Simulation summary

According to r²SCAN+D3(BJ)-ATM, BaSnP2O8 (C2/m) (+0.8% uniaxial strain along [001]) has a strain energy of 0.313 meV/atom and a uniaxial stress (tension positive) of 0.898 GPa.

At the GGA-PBEsol level, Pb7S6Se (C2/m) (+2% strain applied along the [001] axis) shows a strain energy of 1.733 meV/atom and a uniaxial stress (tension positive) of 1.085 GPa.

At the r²SCAN level, Cd4SSe2Te (P3m1) ((0001) in-plane biaxial strain of +1%) shows a strain energy of 1.174 meV/atom and a mean in-plane stress σ∥ (positive = tensile) of 0.781 GPa.

According to GGA-PBE, hcp Al ((0001) in-plane biaxial strain of -1.6%) (remark: doubtful) has a strain energy of 5.861 meV/atom.

At the GGA-PBEsol level, nitratine (NaNO3) (R-3c) (+0.5% uniaxial strain along [11-20]) shows a strain energy of 0.012 meV/atom and a uniaxial stress (tension positive) of 0.196 GPa.

At the MACE-MPA-0+D3(BJ) (machine-learned potential) level, ScAlN2 (C2/m) (+3% shear deformation between [010] and [100]) shows a strain energy of 3.287 meV/atom and a τ_shear of 3.577 GPa.

At the MACE-MPA-0 (machine-learned potential) level, WNb2Mo3Co7 (R3m) (under biaxial strain of +1.5% in the (11-20) plane, other dimensions fixed) shows a strain energy of 8.940 meV/atom and a mean in-plane stress σ∥ (positive = tensile) of 7.028 GPa.

At the PBE+D3(BJ) level, Al4Te2SeS (P3m1) ((0001) in-plane biaxial strain of -3%) shows a strain energy of 16.18 meV/atom and a mean in-plane stress σ∥ (positive = tensile) of -3.380 GPa.

At the SevenNet-l3i5 (machine-learned potential) level, Hf3ZrN2 (Amm2) (+1.5% biaxial strain in the (100) plane) shows a strain energy of 5.958 meV/atom and a mean in-plane stress σ∥ (positive = tensile) of 3.973 GPa.

At the MACE-MPA-0 (machine-learned potential) level, Ti4Co7Ge6 (Im-3m) (+2.25% shear deformation between [110] and [001]) shows a strain energy of 2.110 meV/atom and a τ_shear of 2.267 GPa.

According to rSCAN, alpha-GaN ((0001) in-plane biaxial strain of +1%) has a strain energy of 3.089 meV/atom and a mean in-plane stress σ∥ (positive = tensile) of 4.507 GPa.

According to PET-OMat-S (machine-learned potential), a freestanding sheet of InGaSSe (strained +0.5% along both in-plane axes) has a strain energy of 0.370 meV/atom and an average in-plane stress (tensile positive) of 0.363 N/m.